{"compound": "LaInSnGe", "space_group": "Pmmm", "method": "DFT-r2SCAN", "unscreened plasma energy of free electrons [eV]": 6.83, "least unscreened plasma energy over polarisations [eV]": 6.44, "lowest plasmon [eV]": 13.47, "plasmonic quality −ε1/ε2 at 633 nm": 0.79, "sunlight absorbed by an opaque piece [%]": 26, "daylight through a 10 nm film [%]": 23}
{"compound": "Ti₃NiIr₂InAl₂", "space_group": "Amm2", "method": "DFT-r2SCAN", "unscreened plasma energy of free electrons [eV]": 1.39, "least unscreened plasma energy over polarisations [eV]": 0.84, "lowest plasmon [eV]": 14.78, "sunlight absorbed by an opaque piece [%]": 42, "daylight through a 10 nm film [%]": 19, "width of hyperbolic range [eV]": 0.00}
{"compound": "Sc₄Pt₂Ga", "space_group": "R-3m", "method": "DFT-r2SCAN", "unscreened plasma energy of free electrons [eV]": 2.70, "least unscreened plasma energy over polarisations [eV]": 2.50, "lowest plasmon [eV]": 13.54, "plasmonic quality −ε1/ε2 at 633 nm": 0.13, "sunlight absorbed by an opaque piece [%]": 48, "daylight through a 10 nm film [%]": 39}
{"compound": "LaFe₂Si", "space_group": "R-3m", "method": "DFT-r2SCAN", "unscreened plasma energy of free electrons [eV]": 3.58, "least unscreened plasma energy over polarisations [eV]": 1.17, "lowest plasmon [eV]": 13.85, "plasmonic quality −ε1/ε2 at 633 nm": 0.03, "sunlight absorbed by an opaque piece [%]": 45, "daylight through a 10 nm film [%]": 22}
{"compound": "Ir₂Ga", "space_group": "P2/m", "method": "DFT-r2SCAN", "unscreened plasma energy of free electrons [eV]": 5.86, "least unscreened plasma energy over polarisations [eV]": 4.78, "plasmonic quality −ε1/ε2 at 633 nm": 0.12, "sunlight absorbed by an opaque piece [%]": 37, "daylight through a 10 nm film [%]": 18, "width of hyperbolic range [eV]": 0.00}
{"compound": "Zr₃Pd₇Si₄", "space_group": "C2/m", "method": "DFT-r2SCAN", "unscreened plasma energy of free electrons [eV]": 2.47, "least unscreened plasma energy over polarisations [eV]": 2.26, "lowest plasmon [eV]": 16.40, "sunlight absorbed by an opaque piece [%]": 44, "daylight through a 10 nm film [%]": 22, "width of hyperbolic range [eV]": 0.00}
{"compound": "Ta₂GeB", "space_group": "P6₃/mmc", "method": "DFT-r2SCAN", "unscreened plasma energy of free electrons [eV]": 4.84, "least unscreened plasma energy over polarisations [eV]": 3.79, "lowest plasmon [eV]": 20.38, "sunlight absorbed by an opaque piece [%]": 48, "daylight through a 10 nm film [%]": 27, "width of hyperbolic range [eV]": 0.00}
{"compound": "Sr₂Cu₄BiSb₃", "space_group": "P-4m2", "method": "DFT-r2SCAN", "unscreened plasma energy of free electrons [eV]": 4.61, "least unscreened plasma energy over polarisations [eV]": 2.31, "lowest plasmon [eV]": 13.05, "sunlight absorbed by an opaque piece [%]": 49, "daylight through a 10 nm film [%]": 31, "width of hyperbolic range [eV]": 0.56}
{"compound": "ScPd₆Sn₂", "space_group": "C2/m", "method": "DFT-r2SCAN", "unscreened plasma energy of free electrons [eV]": 4.46, "least unscreened plasma energy over polarisations [eV]": 3.71, "plasmonic quality −ε1/ε2 at 633 nm": 0.31, "sunlight absorbed by an opaque piece [%]": 39, "daylight through a 10 nm film [%]": 31, "width of hyperbolic range [eV]": 0.00}
{"compound": "Mg₆Ga₅Al", "space_group": "Immm", "method": "DFT-r2SCAN", "unscreened plasma energy of free electrons [eV]": 8.36, "least unscreened plasma energy over polarisations [eV]": 7.58, "lowest plasmon [eV]": 13.24, "plasmonic quality −ε1/ε2 at 633 nm": 0.70, "sunlight absorbed by an opaque piece [%]": 18, "daylight through a 10 nm film [%]": 15}
{"compound": "Mo₂AsP₃", "space_group": "Cm", "method": "DFT-r2SCAN", "unscreened plasma energy of free electrons [eV]": 2.11, "least unscreened plasma energy over polarisations [eV]": 1.83, "lowest plasmon [eV]": 22.04, "interband onset [eV]": 0.51, "sunlight absorbed by an opaque piece [%]": 53, "daylight through a 10 nm film [%]": 21}
{"compound": "Ca₂PdCu₂", "space_group": "Immm", "method": "DFT-r2SCAN", "unscreened plasma energy of free electrons [eV]": 5.02, "least unscreened plasma energy over polarisations [eV]": 4.20, "lowest plasmon [eV]": 8.43, "plasmonic quality −ε1/ε2 at 633 nm": 0.72, "sunlight absorbed by an opaque piece [%]": 39, "daylight through a 10 nm film [%]": 46}